DFT results

| compound | symmetry | method | result |
|---|---|---|---|
| KCaCrBr6 | P-31c | r2SCAN+U+rVV10 | electric field gradient (EFG) Vzz at potassium nuclei -0.42 ×10²¹ V/m²; potassium electric field gradient (EFG) asymmetry parameter 0.00; unsigned quadrupole coupling constant (QCC) of K 0.606 MHz; position of the highest-frequency peak in the potassium NQR spectrum 0.303 MHz; electric field gradient (EFG) Vzz at calcium nuclei 1.07 ×10²¹ V/m²; calcium electric field gradient (EFG) asymmetry parameter 0.00 |
| Ba2VS3F2 | Pnma | r²SCAN | bulk-to-shear modulus ratio 2.08; longitudinal elastic wave velocity (vl) 4.22 km s⁻¹; shear wave velocity 2.28 km s⁻¹; Debye velocity 2.55 km s⁻¹; Debye temperature 267 K; amorphous limit of the lattice thermal conductivity 0.60 W/(m·K) |